Calculated properties

In₂Ga₃AsBi₄ (R3m, No. 160) was studied in HSE06, where its E_form equals -0.1 eV per atom.
TaW3 (Cmcm) was studied in PBEsol, where its B_0 equals 294 GPa.
La₆IrO₁₂ (R3̄, No. 148) (uniaxial [0001] strain of +1.6%) was studied in PBEsol (remark: without LO-TO splitting), where its highest optical phonon frequency at Γ equals 649 cm⁻¹.
chromium hexafluoride (R3̄, No. 148) (at 4 GPa) was studied in vdW-DF3-opt2, where its lowest zone-center optical phonon frequency (negative if imaginary) equals 131.9 cm⁻¹.